Computed values

Crystal; Case; Method; Remark; Reaction energy to separated products [eV]
diamond(100)-(2×1) with 1 H per dimer carbon (2 per dimer); "etch step (*C)CH3 → *CH + CH2(g) (CH2 leaving; once the site has reacted with 2 H2), simulation cell of 1.01 nm²"; rev-vdW-DF2//r2SCAN+rVV10; "r2SCAN+rVV10 missed its lab check on desorption; may include the relief of strain in an etched pit"; 2.62